Simulation summary

* non-crystalline SiO2 with F, in reconstructed form, one impact of a neutral 25 eV F atom, normal incidence, impact line 0.56 Å from a F atom 1.4 Å below the top and 0.92 Å from a Si atom 2.3 Å below the top, slab at 0 K, at peak force on the projectile: r2SCAN molecular dynamics (remark: one trajectory, not a mean; a learned potential made the glass) force on the incident particle 45.6 eV/Å, instantaneous distance of the projectile from the nearest fluorine atom 1.20 Å, kinetic energy carried by the projectile 9.11 eV
* pristine Ru(0001), one impact of a neutral 25 eV Kr atom, impacting along the normal, in-plane distances 0.77 Å from the uppermost Ru and 1.30 Å from an Ru 2.0 Å below the top, at 0 K, when the force on the projectile peaks: r2SCAN molecular dynamics (remark: one trajectory, not a mean) force on the incident particle 45.8 eV/Å, instantaneous distance of the projectile from the nearest ruthenium atom 1.70 Å, projectile depth below the topmost host atom (negative if above) -1.37 Å, kinetic energy carried by the projectile 9.14 eV